Relaxed structures from a DFT study of the gas-phase protolysis NiCp(NO) + CH3OH → Ni(CH3O)(NO) + CpH

They can include metastable forms and fragments. Learned potentials proposed many of the starting structures.

A free molecule (1 C, 3 H, 1 N, 1 Ni and 2 O atoms, singlet), relaxed in ωB97X-D3(BJ):
8
pbc="F F F"
Ni 0.169 0.472 1.242
C 0.056 -0.606 -1.603
H -0.324 -1.643 -1.549
H -0.72 0.016 -2.088
H 0.948 -0.606 -2.256
O 0.376 -0.122 -0.341
N -0.134 1.045 2.766
O -0.371 1.444 3.83

The products' complex (6 C, 9 H, 1 N, 1 Ni and 2 O atoms, singlet), relaxed in ωB97X-D3(BJ):
19
pbc="F F F"
Ni 0.103 -1.326 0.058
C -0.643 1.686 -0.615
H -1.145 2.481 -1.195
C -1.43 0.406 -0.644
H -1.777 -0.081 -1.558
C -1.762 0.057 0.637
H -2.425 -0.761 0.929
C -1.2 1.057 1.568
H -1.293 1.009 2.654
C -0.561 2.005 0.85
H -0.029 2.868 1.255
N -0.4 -2.75 0.828
O -0.941 -3.672 1.299
C 2.659 -0.92 -1.004
H 2.849 -1.192 -2.061
H 3.413 -0.16 -0.72
H 2.857 -1.823 -0.392
O 1.363 -0.412 -0.841
H 0.362 1.527 -1.049
